First-principles data

compound; space group; case; theory; remark; A_iso(¹¹⁵In) [MHz]; b(¹¹⁵In) (A∥ = a + 2b) [MHz]
bixbyite In2O3; Ia-3; Sn on In's site next to interstitial O, charge 0, spin 1/2, on the In site with 6 O at a mean 2.19 Å, about C1 symmetry, nucleus: In with 6 O at 2.09 to 2.21 Å, 3.84 Å from the atom with the most spin; r2SCAN on HSE06 geometries; "this charge is never the stable one; the isotropic part lacks core polarization"; -48.1; 3.60